Calculated properties

Calculations on a C dopant on a P site (CP) in BeCdSi2P4 (space group #82) with HSE (remark: further charges may be stable) yield a transition level ε(+/-) measured from the VBM of 0.09 eV and a transition level ε(+/-) measured down from the CBM of 1.96 eV.

With r²SCAN, we obtain for the (100) facet of beta1-Cu3Al (2 Cu termination above CuAl) a work function φ of 4.34 eV.